At the rSCAN level, CuSnS₃ (R3̄, No. 148) (-2.25% uniaxial strain parallel to [0001]) shows a density of states within about 0.2 eV of the Fermi level of 0.715 states/eV per atom.